B4 zinc(II) oxide, Os(Zn) center, charge +1, spin 3/2, about Cs symmetry, nucleus: Zn with 4 O at 1.95 to 1.97 Å, 3.53 Å from the atom with the most spin, mean of 2 alike by DD-PBE0 on HSE06 geometries (remark: the ground state is unsure) => quadrupole coupling eQVzz/h of ⁶⁷Zn -3.42 MHz, net spin on the atom (in its Voronoi cell) 0.008 electrons